Calculated properties

C4HfSnTi2 [P3m1, No. 156] / BEEF-vdW / lowest Γ-point phonon frequency excluding acoustic modes (imaginary reported as negative): 71.62 1/cm